At the r2SCAN molecular dynamics level, the recoil ejection of Zn from the surface of rearranged form of fluorinated wurtzite ZnO(10-10), with F (kick along the outward normal to the Zn atom, which has 4 Zn-F and 1 Zn-O bonds to the surface and lies 1.34 Å below the highest atom, 1.34 nm² cell at 0 K, one trajectory after a recoil of 4.854 eV, the departing fragment being the kicked atoms with any ligands that hung on them, less any that have broken away) (remark: may be off, as the trajectory didn't conserve energy well) shows a maximum backward pull on the departing fragment of 3.63 eV/Å and a rise of the departing fragment at the maximum attractive force of 0.46 Å.
According to r2SCAN molecular dynamics, the recoil ejection of Cu from the surface of initially adsorbate-free Cu(111) slab with H added at an areal density of 27.3 nm⁻² (kick along the outward normal to the Cu atom, which has 9 Cu-Cu and 4 Cu-H bonds to the surface and lies 0.98 Å below the highest atom, 0.66 nm² cell at 0 K, one trajectory after a recoil of 6.027 eV, the departing fragment being the kicked atoms with any ligands that hung on them, less any that have broken away) (remark: may be off, as the trajectory didn't conserve energy well) has a maximum backward pull on the departing fragment of 2.19 eV/Å and a rise of the departing fragment at the maximum attractive force of 2.05 Å.
According to r2SCAN molecular dynamics, the recoil ejection of Cl from the surface of H-terminated Si0.5Ge0.5(100)-(2×1) (one H per dimer atom) after addition of 3.3 HCl per nm² (kick along the outward normal to the Cl atom, which has 1 Cl-Si bond to the surface and is outermost, 1.22 nm² cell at 0 K, one trajectory after a recoil of 4.246 eV, the departing fragment being the kicked atoms with any ligands that hung on them, less any that have broken away) has a maximum backward pull on the departing fragment of 2.69 eV/Å and a rise of the departing fragment at the maximum attractive force of 1.74 Å.